First-principles data

Q: What does r²SCAN give for [1-100] symmetric tilt grain boundary with (11-25) boundary plane in hcp Zr (remark: not checked against measurements; r2SCAN puts another bulk phase lower; the work of separation may be too high; may not be converged; may depend on the cell's size; the boundary is a wide layer)?
A: The separation work is 3.20 J/m².